Computed values

threefold-coordinated Ge atom with one dangling bond and three Ge neighbours, near the interface between GeO₂ and Ge(001) (model no. 2), 2.3 Å into the Ge from interface 1; hybrid DFT (HSE06) (remark: one site in one model; this method missed its lab check); isotropic 73Ge hyperfine parameter at the most spin-polarized atom in charge state 0: -139.3 MHz
amorphous SiO₂ surface model (OH coverage = 4.1 nm⁻²), band of the skeletal bend at N bonded to two C and Hf (mixed with the torsion of CH3 bonded to N; torsion of CH3 bonded to C; one mode per cell) at the reacting site before the step O-H* + O-Hf(NEtMe)3* → (O)2Hf(NEtMe)2* + HNEtMe (earlier: Hf(NEtMe)4 binds at O-H and loses NEtMe as HNEtMe), 1.5 nm² cell; DFT-PBEsol (remark: not checked against measurements; one small patch, and a learned potential made the glass; less sure, as it couples to atoms that were held); I_IR per cell (E ⊥ surface): 21 km/mol
the gas-phase reaction B(iBu)3 → BH(iBu)2 + Me2C=CH2; ωB97M-V; size of the imaginary frequency along the reaction coordinate at the transition state: 134 cm⁻¹; C···H separation in the TS structure for the bond undergoing scission: 1.914 Å; B···C separation in the TS structure for the bond undergoing scission: 1.855 Å; d_TS(B-H), forming bond: 1.224 Å
Ti₂Cu in I4/mmm, r2SCAN structure; DFT (r2SCAN); Fermi velocity averaged over the Fermi surface: 4.34 ×10⁵ m/s
reaction Ru(Cp)* + O* → Ru(cyclo[CCHCHCHCH])* + OH* on Ru(10-11); optB88-vdW//rev-vdW-DF2 (remark: this method puts whole depositions too far uphill); surface reaction energy ΔE, each adsorbate in its own cell: 0.56 eV
amorphous indium gallium oxide (In:Ga = 3:1 in atomic ratio) with interstitial hydrogen, mean over sites, Fermi level at the conduction band minimum, against ½H2; HSE06 (relaxed in HSE06) (remark: a learned potential made the glass; not checked against measurements; some of its traps are shallow in r2SCAN, and may ionise in a larger cell); energy of formation for charge state -1: 0.94 eV; E_f (q = -1, hydride only at q = -1): 1.52 eV
SiN_ads → N_ads + Si_ads on RhAl(110), Al/Rh-terminated; RPBE//rev-vdW-DF2 (remark: only an estimate, as no saddle converged); forward barrier E_a,fwd, referenced to the adsorbed reactant: 1.23 eV
In-Zn-O in the amorphous phase (In:Zn at. ratio 2:1), O atom (bonded to 3 In and 1 Zn; 3.62 Å from the defect) at an O vacancy holding one H (charge -1; as H on metal; the missing O was bonded to 3 In; nearest metals In at 1.5 Å, In at 2.1 Å, In at 2.4 Å, Zn at 2.4 Å and In at 3.6 Å); HSE06 on r2SCAN geometries (remark: such values missed their lab check; a learned potential made the glass; it may ionize in a larger cell; metals trap two of the electrons, and in HSE06 such forms are almost never as stable as charge +1; includes a lasting rearrangement of the glass); ¹⁷O QCC (C_Q): 3.04 MHz
C in Fd-3m, in compression along [111], other stresses relaxed; DFT (r2SCAN); stiffness of the softest long-wavelength acoustic mode at 26% compressive strain: 200.9 GPa
gas-phase electron-impact dissociative ionization SiF(OH) + e⁻ → OH⁺ + SiF + 2e⁻; CCSD(T)//ωB97X-D3(BJ) (remark: not checked against measurements); thermodynamic energy threshold E_thr at 0 K: 18.44 eV
the reaction Ni(tmeda)Cl2* + AlI2* → Ni(tmeda)Cl* + AlClI2* on Al/Ni-terminated NiAl(110), tmeda: tetramethylethylenediamine; harmonic transition-state theory on optB88-vdW//rev-vdW-DF2 (remark: the same calculation in rev-vdW-DF2 missed its lab check on barriers; a pose with a barely broken bond is lower; further bonds break past the saddle); log10 of the reverse rate constant in s⁻¹ at 300 °C, per site at unit coverages: 3.0
a free-standing (100) film of 6 cation layers cut from antipolar orthorhombic (Pbca) ZrO2, indexed on a 10.1 × 5.3 × 5.1 Å cell, with 1 NH3 taken up on each face per 27 Å² cell; PBEsol on r2SCAN+rVV10 geometries (remark: not checked against measurements); γ_surf (mean of both faces, relative to the crystal and free NH3 at 0 K): 0.88 J m⁻²; energy with respect to the bulk monoclinic (P21/c) phase and isolated NH₃ at 0 K: 284.7 meV per cation; ΔE_bulk of the parent phase relative to the m-phase (P21/c): 41.0 meV per cation; binding energy per adsorbed NH₃ relative to the pristine film (negative for favorable binding): -1.421 eV
cyclo[C(CH2)CHCHCHCH] adsorbed on Pt(111); rev-vdW-DF2 (remark: this method missed its lab check on binding energies); harmonic free energy of adsorption at 10 Pa and 200 °C: -1.90 eV; harmonic free energy of adsorption at 10 Pa and 300 °C: -1.60 eV; harmonic free energy of adsorption at 10 Pa and 400 °C: -1.31 eV
amorphous In-Ga-Zn oxide (In:Ga:Zn = 5:1:6), Zn atom (bonded to 3 O; to 4 O without the defect; 1.83 Å from the defect) at an O vacancy (charge 0; the missing O was bonded to 1 In and 3 Zn; nearest metals In at 1.5 Å, Zn at 1.8 Å, Zn at 1.9 Å, Zn at 2.6 Å and Zn at 3.0 Å); LAK on r2SCAN geometries (remark: such values missed their lab check; a learned potential made the glass); ⁶⁷Zn quadrupolar coupling constant C_Q: 17.1 MHz
the transition state of the gas-phase reaction SiCl(CH3)3 + cyclo[OSiH2OSiH2OSiH2] → Si(CH3)3(OSiH2OSiH2OSiH2Cl), singlet path; second reactant: a molecular model of a siloxane ring of three Si; surface modeled: silica; ωB97X-D3(BJ); modulus of the imaginary frequency ω‡: 150 cm⁻¹; Hirshfeld charge of the first reactant fragment: -0.06 e
CH₃CH(ads) → CH₂CH(ads) + H(ads) on the Ni(111) surface; rev-vdW-DF2 (remark: this method missed its lab check); forward barrier E_a,fwd, referenced to the adsorbed reactant: 0.54 eV